DFT results

amorphous Ti$_{38}$B$_{25}$N$_{37}$ with one Ti atom replaced by Au, average over sites | r2SCAN (remark: a learned potential made the glass) | Bader charge of Au: -0.29 e | Au Bader volume: 20.3 Å^3 | magnetic moment of the gold atom, m(Au): 0 μ_B | nearest-neighbor distance of Au: 2.08 Å
molybdenum mononitride (Pnma, #62), added Au atom, on a N site, having kicked out the N atom | r2SCAN | Bader charge on Au: -0.77 e | Au site moment, m(Au): 0 μ_B | V$_{rel}$: 25.7 Å^3 | shortest gold-molybdenum distance: 2.44 Å | shortest gold-nitrogen distance: 2.71 Å